Computed values

Compound	Symmetry	Case	Method	Remark	Result
polar orthorhombic (Pca21) Hf0.5Zr0.5O2 with Sr on 6.25% of the cation sites and compensating vacancies on 3.12% of the O sites	-	(001) film at 0% biaxial strain, one quasi-random Hf15Zr15Sr2O62 cell	r2SCAN	not checked against measurements	⟨ε^S⟩, static relative permittivity 24.1; low-frequency dielectric constant along the growth direction at constant strain 26.2; direction-averaged optical permittivity 4.75; κ along the long axis a (static, fixed strain) 21.7; εb at fixed strain (static) 24.3; static dielectric constant parallel to the polarization axis c at constant strain 26.2
beta-Si₃N₄	-	C on the Si site (CSi), direction-averaged value for charge-neutral defects	HSE06 (partly with r²SCAN force constants) + T-matrix and Boltzmann transport	the same calculation in r2SCAN missed its lab check; this method makes the pure crystal's conductivity far too high; a defect's relative effect may be much too large	threshold defect concentration (10% decrease in lattice thermal conductivity κ_lat, 300 K) 3.1e+19 cm^-3; threshold defect concentration (50% decrease in lattice thermal conductivity κ_lat, 300 K) 5e+20 cm^-3
TiAl₃	I4/mmm	freestanding [100]-oriented nanowire, 0.65 nm in diameter,, D022 structure, 8 atoms per repeat, as Al6Ti2, 300 K, current along the wire	r2SCAN	not checked against measurements; magnetic here, unlike the bulk, perhaps spuriously; very sensitive to the Fermi level	ballistic-limit conductance (chemical potential shift Δμ = -0.2 eV) 4.10 G₀; ballistic-limit conductance (chemical potential shift Δμ = -0.1 eV) 2.70 G₀; ballistic-limit conductance (chemical potential shift Δμ = +0.1 eV) 1.89 G₀; ballistic-limit conductance (chemical potential shift Δμ = +0.2 eV) 1.78 G₀
amorphous InGaZnO4 of low density (5.24 g/cm³)	-	In atom (bonded to 5 O; 3.80 Å from the defect) at interstitial H (charge -1; as H on metal; nearest metals In at 1.8 Å, In at 1.9 Å, Zn at 2.8 Å, Zn at 3.0 Å and Zn at 3.3 Å)	r2SCAN	not checked against measurements; a learned potential made the glass; usually not the lowest form at this charge; includes a lasting rearrangement of the glass; without the cell's charged background, about 0.2 eV higher per unit of positive charge; with the core hole its sign may differ	In 1s XPS binding energy shift (initial-state approximation) referenced to the mean of all In sites in the defect-free film -0.72 eV; In 1s BE shift (initial state only, same atom, defective minus pristine) -0.15 eV